formula  case  theory  remark  static isotropic electronic polarizability α$_{iso}$ [Å3]
gaseous IrMe(CO)3  name: tricarbonyl(methyl)iridium  ωB97M-V without VV10//ωB97X-D3(BJ)  not checked against measurements  14.6